Computed values

DFT (r2SCAN) run on amorphous InGaO_x (In/Ga = 2/1), In atom (bonded to 6 O; 3.49 Å from the defect) at interstitial H (charge -1; as a hydroxyl; nearest metals Ga at 2.4 Å, In at 2.5 Å, Ga at 2.6 Å, In at 2.6 Å and In at 2.7 Å) (remark: such values missed their lab check, which had only other elements; a learned potential made the glass; metals trap two of the electrons, and in HSE06 such forms are almost never as stable as charge +1) finished: ¹¹⁵In NMR quadrupolar coupling parameter C_Q = -225 MHz, asymmetry η_Q of the quadrupole coupling tensor = 0.87
PBE0-D3(BJ)//ωB97X-D3(BJ) run on the gas-phase dissociative electron attachment e⁻ + RuMeCl3 → RuMeCl2 + Cl⁻ (remark: not checked against measurements; a ground state's spin is unsure) finished: thermochemical threshold at 0 K = -1.00 eV
ωB97M-V//ωB97X-D3(BJ) run on Zr(SH)(g) dissociating to Zr(g) and SH(g) (remark: not checked against measurements; a ground state's spin is unsure; an atom's spin-orbit lowering may be too small; the neutral has a lower form) finished: bond dissociation energy at 0 K = 3.41 eV
r²SCAN+rVV10 run on TiO2:Al (rutile, 2 Al_Ti + 1 V_O in 16 f.u.), epitaxial (100) film at a biaxial strain of +1%, most stable of the arrangements tested, P1 structure (remark: not checked against measurements; the rutile cell can't hold a distortion that may lower it) finished: mean aluminum–ligand distance = 1.908 angstrom, shortest Al bond length = 1.875 angstrom, Al effective coordination number = 6, greatest distance of any Al atom from its ideal site = 0.07 angstrom, mean titanium–ligand distance = 1.940 angstrom, shortest Ti bond length = 1.756 angstrom
DFT (r2SCAN) run on amorphous In2O3, O atom (bonded to 3 In; 3.03 Å from the defect) at an O vacancy holding one H (charge +1; as H on metal; the missing O was bonded to 3 In; nearest metals In at 1.9 Å, In at 2.0 Å, In at 2.9 Å, In at 3.6 Å and In at 3.7 Å) (remark: not checked against measurements; a learned potential made the glass; without the cell's charged background, about 0.2 eV higher per unit of positive charge; with the core hole its sign may differ) finished: initial-state O 1s binding energy relative to the average for oxygen in the defect-free film = -0.41 eV, O 1s binding energy shift in the initial-state approximation, relative to the same atom without the defect = 0.15 eV
harmonic transition-state theory on r²SCAN+rVV10//rev-vdW-DF2 run on surface reaction SiIOCH(CH2N(CH3)2)(CH3)(ads) → dmap(ads) + SiI(ads) on NiSi2(111) (Si termination), dmap: 1-dimethylamino-2-propoxide (remark: the same calculation in rev-vdW-DF2 missed its lab check on barriers) finished: log10(k_f/s⁻¹) at 200 °C = 10.5, log10(k_f/s⁻¹) at 300 °C = 10.9, log10(k_f/s⁻¹) at 400 °C = 11.1, 300 °C reverse rate constant per site at unit coverages, log10(k/s⁻¹) = 7.0
HSE06 on r²SCAN geometries run on single interstitial Cu atom in a-InGaZnO4, in charge state +2, mean value across supercells (remark: not checked against measurements; a learned potential made the glass; a saddle is unconfirmed) finished: energy barrier to migrate 10 Å from the most stable site = 2.28 eV
RPBE//rev-vdW-DF2 run on Ir(CH2CHCH2)_ads → Ir_ads + CH2CHCH2_ads on iridium (111) finished: transition-state energy relative to the adsorbed reactant = 1.60 eV
LC-ωPBE-D3(BJ)/SMD//B3LYP-D4 run on the aqueous reaction HCl + In(OH)2(NHIn(OH)2(H2O))(H2O) → In(OH)2(NH2)(H2O) + InCl(OH)2(H2O), undissociated molecules at 1 mol/L in pure water, no explicit solvent (remark: checked against only a few measurements) finished: reaction Gibbs energy Δ_rG at 25 °C = -92.7 kJ mol⁻¹
scalar-relativistic ωB97M-V run on an isolated pair of neutral Al and K atoms, lowest electronic state found, spin-unrestricted (remark: unlike r2SCAN's) finished: N↑ − N↓ at 0.15 Å separation = 0.00, N↑ − N↓ at 0.5 Å separation = 2, N↑ − N↓ at 0.6 Å separation = 2, N↑ − N↓ at 0.7 Å separation = 2, N↑ − N↓ at 0.8 Å separation = 2
HSE06 on r²SCAN geometries run on a-InGaZnO4 at a low density of 5.24 g/cm³, O atom (bonded to 3 In and 1 Ga; 3.57 Å from the defect) at interstitial H (charge -1; as a hydroxyl; nearest metals Ga at 2.5 Å, In at 2.6 Å, In at 2.8 Å, In at 2.8 Å and In at 3.1 Å) (remark: such values missed their lab check; a learned potential made the glass; metals trap two of the electrons, and in HSE06 such forms are almost never as stable as charge +1) finished: ¹⁷O quadrupolar coupling constant C_Q = 2.62 MHz
HSE06 on r²SCAN geometries run on amorphous GaZnO_x (Ga/Zn = 5/1), O atom (bonded to 2 Ga and 1 Zn; 3.96 Å from the defect) at interstitial H (charge -1; as a hydroxyl; nearest metals Zn at 2.4 Å, Ga at 2.4 Å, Ga at 2.9 Å, Ga at 3.1 Å and Ga at 3.6 Å) (remark: such values missed their lab check; a learned potential made the glass; metals trap two of the electrons, and in HSE06 such forms are almost never as stable as charge +1; includes a lasting rearrangement of the glass) finished: ¹⁷O quadrupolar coupling constant C_Q = 5.22 MHz
r²SCAN-D4//ωB97X-D3(BJ) run on gas-phase dissociative electron attachment e⁻ + EtC≡CEt → CH3CH2CCCH2CH2⁻ + H, parent molecule: 3-hexyne (remark: not checked against measurements) finished: thermochemical threshold at 0 K = 4.06 eV
optB88-vdW//r²SCAN+rVV10 run on amorphous SiO2 with 4.1 OH per 100 Å² of surface, full inhibitor layer of benzaldehyde (bound by benzaldehyde + H* → C7H7O*), 1.45 nm² slab cell, inhibitor loading 3.4 molecules/nm² (remark: r2SCAN+rVV10 missed its lab check on layers' densities and losses; one patch of a glass that a learned potential made; the slab has a lower form; this layer may not form) finished: mean reaction energy, ΔE_rxn, per molecule = -0.66 eV, reaction energy for returning the most weakly bound molecule to the layer = -0.69 eV
DD-r²SCAN run on baddeleyite-type HfO2, As_O center, on O bonded to 3 Hf at 2.08 Å on average, magnetization 0 μB per cell at charge +1 and 1 μB per cell at charge 0 (remark: it has rearranged away from the named sites; a lower electronic state was found; one charge is never the lowest (negative U); the host also self-traps holes; such values missed their lab check) finished: vertical transition energy for radiative hole capture, initial charge state 0 = 2.18 eV, vertical photoionization energy for hole emission from charge state +1 = 5.86 eV
r²SCAN+rVV10 run on Cu2O(100) with 5.6 bridging OH per nm² (a model of copper's native oxide), reaction C4H12NSi* + H2O → C4H13NOSi + H* at a full inhibitor layer of bis(dimethylamino)dimethylsilane (bound by SiMe2(NMe2)2 + H* → SiC4H12N* + C2H7N; 1.4 per nm²), 1.43 nm² cell (remark: this method missed its lab check on layers' densities and losses) finished: E_TS − E_IS, with the adsorbed state as initial state (IS) = 1.75 eV, transition-state energy referenced to the reactants at infinite separation = 1.06 eV, E(adsorbed products) − E(separated reactants) = -0.20 eV, ΔE_rxn (separated reactants → separated products) = 0.88 eV, product desorption energy = 1.08 eV
HSE06 on r²SCAN+rVV10 geometries run on N-site vacancy defect within a 180° ferroelectric domain wall lying in the (21-30) plane of wurtzite GaN, kinked IDB*, kink spacing 2½ cells, migrating by kink motion, charge state +1, one defect per 87 Å² of wall (remark: not checked against measurements; uncorrected for its images' field, which can attract the wall) finished: E_bind (defect–wall, positive when attractive) = 0.284 eV, abs(E_domain 1 − E_domain 2) of the defect = 0.000 eV
PBE0-D3(BJ) on r²SCAN+rVV10 geometries run on amorphous TiO2, one Ne atom (remark: not checked against measurements; a learned potential made the glass; in some cells the barrier is only a lower bound for its path, or the top is approximate, as no saddle converged) finished: gas permeation barrier, taken as the maximum insertion energy along the easiest path through the glass with respect to the free gas (median of 5 supercells) = 2.11 eV, median diffusion activation energy E_D (5 cells, maximum along the most favourable pathway through the glass, measured from the most stable site) = 1.81 eV
DD-PBE0 run on oxygen vacancy in amorphous In–Ga–O (In:Ga = 1:1) (remark: a learned potential made the glass; not checked against measurements; some of its traps are shallow in r2SCAN, and may ionise in a larger cell) finished: σ of ε(+2/0) over sites = 0.44 eV, σ of ε(+2/0) over sites, after any downhill hop at each charge = 0.41 eV, standard deviation over sites of the +2/0 transition level, both charges at one site = 0.37 eV
r²SCAN+rVV10 run on RuCp2 adsorbed on bare β-Si3N4(0001), coverage 0.67 per nm², intact (remark: partly dissociated, with a bond stretched by over 18%; the surface is metastable, as it has a lower form) finished: q_ads (Bader, net) = 0.30 e, adsorption-induced change in vacuum level, ΔE_vac = -1.80 eV
r²SCAN+rVV10 run on hydrogenated amorphous silicon carbonitride (SiCN:H) with 39% H (modelled as Si36N22C28H54), reaction Si-N + H2 → Si-H + H-N of one molecule with one Si-N bond, at one 1.79 Å bond picked for a low transition state, with the attacked Si bonded to 1 N and 3 C, and the leaving N to 3 Si at angles of 106° and 115° to the bond, before the molecule comes (remark: the glass is a bond-switching model) finished: net atomic charge on the attacked Si (Bader) = 2.86 e, net Bader charge on the departing N = -2.30 e
r²SCAN-D4//ωB97X-D3(BJ) run on gas-phase dissociative ionization e⁻ + SiCpMe → SiMe⁺ + Cp + 2 e⁻ (remark: not checked against measurements) finished: thermochemical threshold at 0 K = 10.09 eV
hybrid DFT (HSE06) run on diamond-cubic Ge (Fd-3m), vacancy of Ge next to a vacancy of Ge, at the measured lattice, charge -3, spin 1/2, about C1 symmetry, nucleus: Ge with 3 Ge at 2.49 to 2.53 Å, 4.28 Å from the atom with the most spin (remark: probably depends on the cell's size; sensitive to the k-mesh; rough, as it's sensitive to the k-mesh; the isotropic part lacks core polarization) finished: ⁷³Ge principal hyperfine coupling constant of smallest magnitude = 41.0 MHz, germanium-73 hyperfine tensor eigenvalue with the middle absolute value = 41.9 MHz, principal component of A(⁷³Ge) with the largest absolute value = 45.8 MHz
rev-vdW-DF2 run on CH3NCH2* → CH3NCH* + H* on the Si-terminated TaSi2(10-12) surface (remark: not checked against measurements) finished: Δ_rE for separately adsorbed species = 0.04 eV
rev-vdW-DF2//r²SCAN+rVV10 run on bare TiN(100), RuO4 adsorbed on a full inhibitor layer of butanethiol (bound by BuSH → C4H9S* + ½ H2; 5.6 per nm²), 1.78 nm² cell (remark: not checked against measurements; the reference layer relaxed to a lower form) finished: molecular adsorption energy, E(surface + molecule) − E(surface) − E(molecule) = -0.47 eV
DFT (r2SCAN) run on carbon substituted for silicon at the coherent interface between C54-phase TiSi2(001) and oxygen-terminated alpha-quartz SiO2(0001), substituting for Si 1.2 Å from the interface plane, one solute atom per 0.59 nm², matched at 1:1 surface cells, rotated by 0.1°, SiO2 strained by -2.9% and -3.4%, with a the shortest axis and c the longest (remark: not checked against measurements; an idealized interface, with no sites tried inside the SiO2; the solute relaxes over 1 Å off that site) finished: ΔE_seg from a substitutional site in bulk TiSi2 (negative = attractive) = -2.96 eV
DFT (r2SCAN) run on ordered Hf0.5Zr0.5O2 (Pc, monoclinic), Pt_Hf center, M_tot = 1 μ_B at q = -1, M_tot = 0 μ_B at q = -2, metastable state at q = -1 (remark: the host also self-traps holes; from an extrapolated curve; such barriers missed their lab check, and real ones can be far lower) finished: height of the crossing point above the initial-state minimum in the configuration coordinate diagram, hole capture at q = -2 = 0.08 eV
rev-vdW-DF2 run on CH3C(O)N* → CH3CO* + N* on Ni(111) (remark: this method missed its lab check) finished: transition-state energy relative to the adsorbed reactant = 0.99 eV
rev-vdW-DF2 run on H at a subsurface interstitial site of Rh(110), 1.6 × 10¹⁴ H atoms/cm², most stable position down to a depth of 2.15 Å finished: largest host-lattice atomic displacement u_max = 0.12 angstrom, elastic energy of the host crystal = 0.16 eV
rev-vdW-DF2 run on the reaction CH2OH* → CHOH* + H* on Mo(111) (remark: this method missed its lab check) finished: transition-state energy relative to the adsorbed reactant = 0.64 eV
harmonic transition-state theory on r²SCAN+rVV10//rev-vdW-DF2 run on CH3C(C)C(C)CH2* → CH2C(C)C(C)CH2* + H* on Ru(0001) (remark: the same calculation in rev-vdW-DF2 missed its lab check on barriers) finished: log10(k_f/s⁻¹) at 200 °C = 5.1, log10(k_f/s⁻¹) at 300 °C = 6.4, log10(k_f/s⁻¹) at 400 °C = 7.4, 300 °C reverse rate constant per site at unit coverages, log10(k/s⁻¹) = 4.8
DFT (r2SCAN) run on a-In–Ga–Zn–O with cation ratio In:Ga:Zn = 1:4:1, O atom (bonded to 2 In and 2 Ga; 3.52 Å from the defect) at interstitial H (charge +1; as a hydroxyl; nearest metals Ga at 2.4 Å, Ga at 2.5 Å, Ga at 2.6 Å, Ga at 2.6 Å and In at 2.7 Å) (remark: such values missed their lab check; a learned potential made the glass) finished: ¹⁷O quadrupolar coupling constant C_Q = 2.12 MHz, asymmetry η_Q of the quadrupole coupling tensor = 0.72